First-principles data

Mg substituting for Al at the (211) twin boundary in θ-CuAl2, 1.36 solute atoms per nm² by DFT (r2SCAN) (remark: not checked against measurements; may include another fault beside the boundary) -> E_seg at the most stable site vs. the same site type in bulk CuAl₂ (negative if bound) -0.30 eV